First-principles data

r²SCAN+rVV10 run on Si(111) with one H on each top Si atom, etch step (*Si)GeCl3 + Cl(g) → *Si• + GeCl4(g) (Cl• breaking the last Ge-Si back bond, from the Ge side), 1.15 nm² cell (remark: the saddle covers only a later part of the step) finished: Ge-Cl separation at the saddle point (bond formed in the reaction) = 2.17 Å, germanium-silicon distance in the transition-state geometry, for the bond that breaks = 2.79 Å, lower bound for the TS imaginary mode (magnitude) = 248 cm-1
r²SCAN+rVV10 run on Si0.5Ge0.5(100)-(2×1):Cl (one Cl per dimer atom), etch step (*Ge)SiCl3 → *GeCl + SiCl2(g) (SiCl2 leaving; once the site has reacted with 2 Cl2), at the Si that starts bonded to Cl at 2.07, Cl at 2.07, Cl at 2.08, Cl at 2.69 and Ge at 2.55 Å, whose 2.07 Å bond breaks, whose 2.55 Å bond breaks, 1.22 nm² cell (remark: includes the strain of a crowded layer; one random arrangement of the alloy) finished: Ge-Cl distance at the transition state (a bond that the reaction forms) = 2.36 Å, silicon–chlorine separation in the transition state for the bond that breaks = 3.27 Å, silicon–germanium separation in the transition state for the bond that breaks = 3.07 Å